{"formula": "Zr5ScN6", "sg": "C2/m", "case": "(010) face, slab thickness = 14.5 Å", "xc": "r²SCAN", "work function φ [eV]": 2.55}